First-principles data

With r2SCAN, we obtain for Fe3InO6(0 1 0) surface (Pc) a surface energy γ of 1.39 J m⁻².
Calculations on LuRu2Si2 (I4/mmm) with r2SCAN yield a magnetic moment per atom of 0.00 μB per atom.